Calculated properties

Within r2SCAN+rVV10//rev-vdW-DF2, the reaction 1/2 [NiCl2]2(g) + 5 SiH2Cl2(g) → NiSi(s) + 4 SiHCl3(g) + 3 H2(g) (remark: this method missed its lab check, putting depositions too far uphill) is found to have a ΔEel for the reaction of -3.49 eV, a Gibbs free energy change at 200 °C for gaseous reactants and products each at 1 bar of -3.91 eV, a Gibbs free energy change at 300 °C for gaseous reactants and products each at 1 bar of -3.97 eV and a Gibbs free energy change at 400 °C for gaseous reactants and products each at 1 bar of -4.05 eV. Within optB88-vdW//rev-vdW-DF2, the reaction Ru(dmbd)(CO)3(g) + 3 CH3OH(g) → Ru(s) + dmbd(g) + 6 HCHO(g) (dmbd: 2,3-dimethylbutadiene) (remark: this method missed its lab check, putting depositions too far uphill) is found to have a ΔEel for the reaction of 5.01 eV, a Gibbs free energy change at 200 °C for gaseous reactants and products each at 1 bar of 2.42 eV, a Gibbs free energy change at 300 °C for gaseous reactants and products each at 1 bar of 1.99 eV and a Gibbs free energy change at 400 °C for gaseous reactants and products each at 1 bar of 1.55 eV. Within rev-vdW-DF2, the reaction 3 WOF4(g) + 1/2 chd(g) → W(s) + 2 WF6(g) + 3 CO(g) + 2 H2(g) (chd: 1,3-cyclohexadiene) (remark: this method missed its lab check, putting depositions too far uphill) is found to have a ΔEel for the reaction of 5.70 eV, a Gibbs free energy change at 200 °C for gaseous reactants and products each at 1 bar of 2.99 eV, a Gibbs free energy change at 300 °C for gaseous reactants and products each at 1 bar of 2.53 eV and a Gibbs free energy change at 400 °C for gaseous reactants and products each at 1 bar of 2.07 eV. Within r2SCAN+rVV10//rev-vdW-DF2, the reaction Ti(C6H6)2(g) + 4 SiH3Cl(g) → TiSi2(s) + C6H6(g) + 2 SiCl2(g) + 3 C2H2(g) + 6 H2(g) (remark: this method missed its lab check, putting depositions too far uphill) is found to have a ΔEel for the reaction of 8.98 eV, a Gibbs free energy change at 200 °C for gaseous reactants and products each at 1 bar of 3.89 eV, a Gibbs free energy change at 300 °C for gaseous reactants and products each at 1 bar of 2.94 eV and a Gibbs free energy change at 400 °C for gaseous reactants and products each at 1 bar of 1.98 eV. Within optB88-vdW//rev-vdW-DF2, the reaction 1/2 [Al(N(CH3)2)3]2(g) + 1/3 [CuCl]3(g) → Cu(s) + Al(N(CH3)2)2Cl(g) + 1/2 HN(CH3)2(g) + 1/2 CH3NCH2(g) (remark: this method missed its lab check, putting depositions too far uphill) is found to have a ΔEel for the reaction of 0.54 eV, a Gibbs free energy change at 200 °C for gaseous reactants and products each at 1 bar of -0.55 eV, a Gibbs free energy change at 300 °C for gaseous reactants and products each at 1 bar of -0.76 eV and a Gibbs free energy change at 400 °C for gaseous reactants and products each at 1 bar of -0.97 eV. Within RPBE//rev-vdW-DF2, the deposition of ZrSi2(s) from ZrCl4(g) and 4 SiH2Cl2(g), releasing 2 SiCl2(g) and 8 HCl(g) (remark: this method missed its lab check, putting depositions too far uphill) is found to have a ΔEel for the reaction of 9.14 eV, a Gibbs free energy change at 200 °C for gaseous reactants and products each at 1 bar of 5.86 eV, a Gibbs free energy change at 300 °C for gaseous reactants and products each at 1 bar of 5.23 eV and a Gibbs free energy change at 400 °C for gaseous reactants and products each at 1 bar of 4.59 eV.